Computed values

## ZnAlCrSe4 in No. 74
r²SCAN results
formation energy: -0.91 eV per atom

## ThZr2 in P6/mmm
r²SCAN results
formation energy: 0.12 eV per atom

## Mg30HgZnSe31 in No. 99
r²SCAN+rVV10 results
formation energy: -1.40 eV per atom

## ZnBe2N2 in R-3m
r²SCANh results
formation energy: -0.71 eV per atom

## Tl23Hg(P2O7)6 in No. 1
r²SCAN results
formation energy: -1.77 eV per atom

## Sc6UN8 in No. 225
r²SCAN results
formation energy: -1.88 eV per atom

## Ti2O3F2 in No. 65
r²SCAN+U+rVV10 results
formation energy: -3.40 eV per atom

## ordered Mg2.5Hg0.5PdPt2 in No. 123
r²SCAN results
formation energy: -0.78 eV per atom

## ordered Hf0.75Zr0.25N in No. 194
r²SCAN results
formation energy: -1.91 eV per atom

## LaPt in No. 194
PBEsol results
formation energy: -1.05 eV per atom
expt.: LaPt (Cmcm): formation enthalpy -199 kJ/mol (298 K, high temperature calorimetry)

## Sc3Cu2ZnN in No. 227
r²SCAN results
formation energy: -0.83 eV per atom

## La3Ga3Mo2O12 in Ia-3d
HSE06 results
formation energy: -2.55 eV per atom